DFT results

TASK gives V_O–2H complex near the interface of a-Al₂O₃ on a-InGaZnO₄ (d_int = 5.1 Å (in a-Al₂O₃, from interface #1)) (remark: one site in one model; shallow levels aren't counted; the passivant doesn't stay bonded at the defect) an equilibrium trap charge state with EF at Ev of a-InGaZnO₄ of 4 e and a stable charge q with the Fermi energy at the amorphous InGaZnO₄ conduction-band edge of 2 e. HSE06 predicts that V_O–2F complex near the interface of a-SiO₂ on a-InGaZnO₄ (d_int = 5.6 Å (in a-SiO₂, from interface #1)) (remark: one site in one model; shallow levels aren't counted; the defect moves or rebonds away from this site) has an equilibrium trap charge state with EF at Ev of a-InGaZnO₄ of 2 e and a stable charge q with the Fermi energy at the amorphous InGaZnO₄ conduction-band edge of 0.00 e.